{"formula": "GeV3OS4", "sg": "P-1", "xc": "r2SCAN+rVV10", "largest atomic moment [μB]": 2.02, "magnetisation [T]": 0.12, "lead of parallel spins over the best other order [meV per magnetic atom]": -106}
{"formula": "Zn₂InCrS₅", "sg": "Cm", "xc": "r2SCAN+rVV10", "largest atomic moment [μB]": 2.82, "magnetisation [T]": 0.00, "lead of parallel spins over the best other order [meV per magnetic atom]": -5}
{"formula": "BiNbSbSe6", "sg": "P-1", "xc": "r2SCAN+rVV10", "largest atomic moment [μB]": 0.25, "magnetisation [T]": 0.00}
{"formula": "InMoO3", "sg": "R32", "xc": "r2SCAN+U", "largest atomic moment [μB]": 1.74, "magnetisation [T]": 0.00, "lead of parallel spins over the best other order [meV per magnetic atom]": -86}
{"formula": "Cu3ZrO4", "sg": "P-1", "xc": "r2SCAN meta-GGA", "remark": "the magnetic order is undecided", "largest atomic moment [μB]": 0.61, "magnetisation [T]": 0.08, "size of the spin polarisation at Fermi level [%]": 98, "lead of parallel spins over the best other order [meV per magnetic atom]": 0.0}
{"formula": "Ga₂NbO₅", "sg": "P1̄", "xc": "r2SCAN meta-GGA", "largest atomic moment [μB]": 0.23, "magnetisation [T]": 0.02}
{"formula": "Cu₂MnHfS₄", "sg": "Pc", "xc": "r2SCAN+rVV10", "largest atomic moment [μB]": 4.20, "magnetisation [T]": 0.00, "lead of parallel spins over the best other order [meV per magnetic atom]": -28.7}
{"formula": "Sc₂Ge", "sg": "Cmcm", "xc": "r2SCAN meta-GGA", "remark": "the magnetic order is undecided", "largest atomic moment [μB]": 0.16, "magnetisation [T]": 0.00, "size of the spin polarisation at Fermi level [%]": 0.00, "lead of parallel spins over the best other order [meV per magnetic atom]": -1}
{"formula": "CuVF4", "sg": "P21212", "xc": "r2SCAN+U", "remark": "the magnetic order is undecided", "largest atomic moment [μB]": 1.88, "magnetisation [T]": 0.33, "size of the spin polarisation at Fermi level [%]": 100}
{"formula": "Ba₂CrMn₂P₂O₂", "sg": "I4/mmm", "xc": "r2SCAN meta-GGA", "largest atomic moment [μB]": 3.74, "magnetisation [T]": 0.00, "lead of parallel spins over the best other order [meV per magnetic atom]": -440}
{"formula": "VAsO₄F", "sg": "P2/c", "xc": "r2SCAN+U+rVV10", "remark": "the magnetic order is undecided", "largest atomic moment [μB]": 0.83, "magnetisation [T]": 0.17, "lead of parallel spins over the best other order [meV per magnetic atom]": 0.0}
{"formula": "AlWO₅", "sg": "P1̄", "xc": "r2SCAN+rVV10", "remark": "the magnetic order is undecided", "largest atomic moment [μB]": 0.57, "magnetisation [T]": 0.08, "lead of parallel spins over the best other order [meV per magnetic atom]": 0.0}